* ScF3(100) at its fivefold site, reaction Sc* + 3 F* + H2O(g) → Sc vacancy + ScF2(OH)(g) + HF(g) at a top Sc atom (originally bonded to 5 F), 1.62 nm² cell: r2SCAN+rVV10 (remark: this method missed its lab check on which materials etch; includes a rearrangement of the surface; the vacancy's form may be peculiar to r2SCAN+rVV10) overall energy of reaction per atom etched 6.01 eV
* NO on Ge(100)-(2×1) bearing an OH–H pair on every dimer in the same-side (non-alternating) arrangement along the row, coverage 0.78 per nm², reacted: its N on 2 Ge, inserted into a surface bond, and in the surface 1 Ge-Ge bond opened: rev-vdW-DF2//r2SCAN+rVV10 (remark: not checked against measurements; other products may be lower) reactive adsorption energy from the gas (negative if exothermic) -0.84 eV